| Crystal | Symmetry | Case | Functional | Remark | Result |
|---|---|---|---|---|---|
| cubic perovskite BaNbO$_{3}$ | Pm$\bar{3}$m | - | r2SCAN+rVV10 | - | magnetization M 0.00 μB/atom |
| chalcopyrite CuGaTe2 | I-42d | - | DFT-r2SCAN | - | largest principal value of the r2SCAN BTE lattice thermal conductivity tensor at 300 K 11.88 W/m-K |
| lanthanum copper oxytelluride | P4/nmm | - | r2SCAN+rVV10 | - | formation enthalpy -2.11 eV atom⁻¹ |
| LiNbO3-type zinc metagermanate | R3c | - | DFT-HSE06 | - | computed min. direct gap 3.78 eV; computed E$_{g}$^SOC 3.77 eV |
| Sr$_{2}$Rh$_{12}$Si$_{7}$ | P$\bar{6}$ | (0001) slab | DFT-r2SCAN | - | γ$_{surf}$ 1.74 J m-2 |
| YZr$_{4}$N$_{5}$ | I4/m | (310) slab | DFT-r2SCAN | - | γ$_{surf}$ 1.48 J m-2 |
| MgBeS$_{2}$ | Pna2$_{1}$ | - | DFT-HSE06 | - | computed min. direct gap 5.24 eV; mass density 2.23 g cm⁻³; energy above the convex hull of competing phases 50 meV/atom |
| Mg$_{2}$InSbN$_{4}$ | Pc | - | DFT-HSE06 | - | computed band-gap energy 2.34 eV |
| tetragonal copper chromite | I4$_{1}$/amd | - | r2SCAN+U, quasi-harmonic to first order | - | mean linear thermal expansivity α (r2SCAN+U, T = 300 K) 10.0 ×10⁻⁶ K⁻¹; mean linear thermal expansion coefficient from 300 to 1000 K calculated with r2SCAN+U 11.7 ×10⁻⁶ K⁻¹; r2SCAN+U Grüneisen parameter γ at 300 K 1.78; αK_T at 300 K from r²SCAN+U 5.28 MPa/K |
| CoPd$_{5}$ | Cmmm | (131) slab | DFT-r2SCAN | - | γ$_{surf}$ 1.55 J m-2 |
| Pu$_{2}$ZnGa$_{3}$ | P6/mmm | - | r2SCAN, for the best-conducting or the mean polarisation | above a zero of ε1 at 1.18 eV that is too damped to count | lowest plasmon energy (best-conducting or mean polarization) 13.87 eV |
| half-Heusler LuPdSb | F-43m | - | DFT-r2SCAN | - | mass density 9.79 g cm⁻³; energy above the convex hull of competing phases -171 meV/atom; E$_{coh}$ 4.81 eV atom⁻¹ |
| Mg$_{2}$ZnTe$_{3}$ | Cc | - | DD-r2SCANH with spin-orbit coupling | - | computed band-gap energy 3.20 eV |
| YTiSbO$_{6}$ | P312 | - | DFT-HSE06 | - | formation enthalpy -2.70 eV atom⁻¹ |
| Ba$_{3}$In$_{2}$O$_{5}$Cl$_{2}$ | I4/mmm | - | r2SCAN+rVV10 | - | B$_{0}$ 80 GPa |
| MnPd2As | Fm-3m | - | DFT-r2SCAN | - | cell volume per atom 15.3 Å^3/atom |